1. loss of one O atom from adsorbed MoO₂I₂ to the Mo(110) surface, leaving MoOI₂* and O*, at a zinc precoverage of 14.3 atoms per nm², surface cell area 1.12 nm²: RPBE//rev-vdW-DF2 (remark: DFT didn't follow the whole path) E_a,app (from the gas-phase reactant) 1.12 eV, E_TS(covered) − E_TS(clean), both relative to the gas phase 4.76 eV